Calculated properties

Formula  Space group  Case  Theory  Result
bismuth indium sulfide (BiInS₃)  P2₁/m  (001) surface, top layer S, then Bi  r2SCAN+rVV10  outer atoms move out from slab middle (S) -0.34 Å
LiB₁₃C₂  Imma  (011) surface, top layer Li, then 2 B  r2SCAN meta-GGA  outer atoms move out from slab middle (Li) -0.26 Å
Mn₃GeC  Pm3̄m  (110) surface, top layer half a layer of Mn, then MnGeC  r2SCAN meta-GGA  outer atoms move out from slab middle (Mn) -0.35 Å
cerium ruthenium boride (CeRu₂B₂)  Fddd  (001) surface, top layer Ru, then CeB₂  r2SCAN meta-GGA  outer atoms move out from slab middle (Ru) -0.39 Å
Mn2CoAl3  P4/mmm  (100) surface, ending in half a plane of Mn2Co over 3 Al  r2SCAN meta-GGA  outer atoms move out from slab middle (Mn) -0.02 Å; outer atoms move out from slab middle (Co) 0.01 Å
platinum diarsenide  Pa3̄  (111) surface, top layer 3 As, then As  r2SCAN meta-GGA  outer atoms move out from slab middle (As) -0.35 Å
yttrium manganese selenide (YMnSe₃)  Pnma  (101) surface, top layer Se, then Y  r2SCAN meta-GGA  outer atoms move out from slab middle (Se) 0.24 Å
Pd(SeO3)2  P21/c  (010) surface, ending in O over O, Se, O and Pd  r2SCAN meta-GGA  outer atoms move out from slab middle (O) 0.33 Å
Sc₅Si₂Te  I4/mcm  (110) surface, top layer half a layer of Sc₂Te₂, then 2 Sc  r2SCAN meta-GGA  outer atoms move out from slab middle (Te) 0.03 Å; outer atoms move out from slab middle (Sc) -0.12 Å
La₄B₄Br₅  C2/m  (001) surface, top layer half a layer of Br, then Br and La  r2SCAN+rVV10  outer atoms move out from slab middle (Br) 0.07 Å
Tl  P63/mmc  (10-10) surface, ending in Tl over Tl  r2SCAN meta-GGA  outer atoms move out from slab middle (Tl) -0.20 Å
Sr₂BN₂I  P2₁/m  (001) surface, top layer N, then B  r2SCAN meta-GGA  outer atoms move out from slab middle (N) -0.38 Å
strontium gallate  P2₁/c  (100) surface, top layer O, then Sr  r2SCAN meta-GGA  outer atoms move out from slab middle (O) -0.49 Å
TlPbI3  Cmcm  (011) surface, ending in I over I and I  r2SCAN+rVV10  outer atoms move out from slab middle (I) -0.01 Å
lithium beryllium antimonide (LiBeSb)  P6₃mc  (112̄0) surface, top layer LiBeSb, then LiBeSb  r2SCAN meta-GGA  outer atoms move out from slab middle (Be) -0.27 Å; outer atoms move out from slab middle (Sb) 0.06 Å; outer atoms move out from slab middle (Li) 0.02 Å
monoclinic barium bismuthate  C2/m  (201̄) surface, top layer half a layer of Bi, then O  r2SCAN meta-GGA  outer atoms move out from slab middle (Bi) -0.21 Å
scandium tantalum nitride (ScTaN₂)  P6₃/mmc  (101̄0) surface, top layer Ta (out of TaN₂), then 2 N (out of TaN₂) and 2 Sc  r2SCAN meta-GGA  outer atoms move out from slab middle (Ta) -0.24 Å
NiSbS  P213  (210) surface, ending in 2 Sb over Ni  r2SCAN meta-GGA  outer atoms move out from slab middle (Sb) -0.01 Å
Ag₂VO₂(AsO₄)  P1̄  (001) surface, top layer half a layer of O, then Ag  r2SCAN meta-GGA  outer atoms move out from slab middle (O) 0.24 Å
Nb₁₀Si₆C  P3̄1m  (0001) surface, top layer half a layer of Nb, then Nb₃Si₃  r2SCAN meta-GGA  outer atoms move out from slab middle (Nb) -0.09 Å
bismuth sulfide  C2/m  (100) surface, top layer S, then S and Bi  r2SCAN+rVV10  outer atoms move out from slab middle (S) 0.27 Å
Heusler Ru₂FeSn  -  (111) surface, top layer half a layer of Fe, then Ru  r2SCAN meta-GGA  outer atoms move out from slab middle (Fe) -0.27 Å
scandium zirconium oxide (Sc₆Zr₂O)  C2/m  (100) surface, top layer Zr, then Sc  r2SCAN meta-GGA  outer atoms move out from slab middle (Zr) -0.19 Å
lanthanum tin carbide (La₅Sn₃C)  P6₃/mcm  (101̄0) surface, top layer Sn, then La  r2SCAN meta-GGA  outer atoms move out from slab middle (Sn) -0.21 Å